WRu4Al3 [#47] | r²SCAN | density ρ: 10.10 g/cm^3 | ⟨dNN⟩: 2.581 Å | unit-cell edge length a: 3.038 Å | unit cell dimension b: 4.287 Å | lattice constant c: 8.445 Å | mean bond length between the W site and its 8 nearest neighbours: 2.601 Å
CuSnS3 [#148], [0001] axis strained uniaxially by -2.25% | r2SCAN+D3(BJ) | lowest optical-branch frequency at the BZ center (negative for an imaginary mode): 66.43 cm-1
BeMgSi2P4 [I-4] | r²SCAN | density ρ: 2.360 g/cm^3 | ⟨dNN⟩: 2.269 Å | unit-cell edge length a: 5.368 Å | lattice constant c: 10.42 Å | mean bond length between the Mg site and its 4 nearest neighbours: 2.469 Å
InAl2GaO6 [#8] | SevenNet-0 (machine-learned potential) | enthalpy of formation: -2.3 eV per atom
InGa3AsSb3 [R3m], -3% biaxial strain in the (0001) plane | PET-OMat-S (machine-learned potential) | average volume per atom: 29 Å³/atom
Rb2K2Au4SeS3 [Imm2] | HSE06 (remark: doubtful: it includes the strain energy of another functional's geometry) | energy of mixing ΔE_mix (reference states: RbKAu2S2 and RbKAu2Se2, both in space group Amm2): 2.946 meV per atom
ordered Zr1.5Hf0.5N [#38], keeping the Zr3TiN2 lattice | WC | electronic density of states near the Fermi level (within about 0.2 eV): 0.505 states/eV per atom
BaAgSi3 [#107] | HISS+SOC | average volume per atom: 21 Å³/atom
BaAgGe3 [#42] | r²SCAN (remark: doubtful: the k-mesh, or the interpolation on it, may be too coarse) | unit-cell edge length a: 6.589 Å | unit cell dimension b: 6.627 Å
ScTiIr [P-62m] | HSE06 (remark: without LO-TO splitting) | highest phonon wavenumber at q = 0 (without LO–TO splitting): 336 cm-1
ordered GaAs0.6Sb0.4 [#44] | PBEsol | enthalpy of formation: -0.2 eV per atom
Nb2SeS3 [P-3m1] | r2SCAN+D3(BJ) | electronic density of states near the Fermi level (within about 0.4 eV): 0.513 states/eV per atom | maximum zone-centre vibrational frequency of the computational cell: 386.4 cm-1 | energy of mixing ΔE_mix (reference states: NbSe2 and NbS2, both in space group P-3m1): -0.563 meV per atom